DFT results

[ωB97M-V//r²SCAN+rVV10] YF3(010) plus one YF3 unit, reaction Y* + F* + CH4(g) → Y(CH3)* + HF(g) at the added Y atom (originally bonded to 6 F), 1.66 nm² surface cell (remark: not checked against measurements): ligand uptake energy (negative = exothermic) = 2.72 eV
[HSE06-D3(BJ)//r²SCAN+rVV10] fluorinated bixbyite Y2O3(111) with 3.1 F/nm², reaction Y* + F* + HI(g) → YI* + HF(g) at a top Y atom (originally bonded to 3 O and 3 F), 1.94 nm² surface cell (remark: not checked against measurements; a state may be metastable): ligand uptake energy (negative = exothermic) = -0.24 eV
[ωB97M-V//r²SCAN+rVV10] surface-fluorinated β-Ga2O3(010), 11.6 F nm⁻², reaction Ga(acnac)2* + F* + Hacnac(g) → Ga(acnac)3* + HF(g) (acnac = 4-iminopent-2-en-2-olate) at a top Ga atom (originally bonded to 3 F and 2 O), 1.37 nm² surface cell (remark: not checked against measurements; a state may be metastable; the surface is metastable, as it has a lower form): ligand uptake energy (negative = exothermic) = -0.37 eV
[HSE06-D3(BJ)//r²SCAN+rVV10] α-AlF3(01-12) at its sixfold site, reaction Al(CH3COO)* + F* + CH3COOH(g) → Al(CH3COO)2* + HF(g) at a top Al atom (originally bonded to 6 F), 1.92 nm² cell (remark: not checked against measurements; a state may be metastable): ligand uptake energy (negative = exothermic) = -0.34 eV
[HSE06-D3(BJ)//r²SCAN+rVV10] fluorinated monoclinic HfO2(-111), with 18.3 F per nm², reaction Hf* + F* + SiH4(g) → HfH* + SiH3F(g) at a top Hf atom (originally bonded to 6 F; already out on the surface, 6.3 Å from its lattice site), in a rebuilt form of the surface, 1.31 nm² cell (remark: not checked against measurements; the surface has many rebuilt forms, and lower ones may exist; the surface is metastable, as it has a lower form): ligand uptake energy (negative = exothermic) = 1.09 eV
[ωB97M-V//r²SCAN+rVV10] MnCl2 (10-14), reaction Mn* + CNCH3(g) → Mn(CNCH3)* at a top Mn atom (originally bonded to 5 Cl), 1.58 nm² surface cell (remark: not checked against measurements): ligand uptake energy (negative = exothermic) = -0.86 eV
[rev-vdW-DF2//r²SCAN+rVV10] bare bixbyite-type Sc2O3(111), reaction Sc(CH3COO)2* + CH3COOH(g) → Sc(CH3COO)3* + H* (on O) at a top Sc atom (originally bonded to 5 O), 1.67 nm² surface cell (remark: not checked against measurements; a state may be metastable): ligand uptake energy (negative = exothermic) = -1.65 eV
[r²SCAN+rVV10] fluorinated MgO(111), with 13.1 F per nm², reaction MgCl* + F* + SiCl4(g) → MgCl2* + SiFCl3(g) at a top Mg atom (originally bonded to 3 O and 3 F), 1.22 nm² surface cell (remark: not checked against measurements; a state may be metastable): ligand uptake energy (negative = exothermic) = 0.33 eV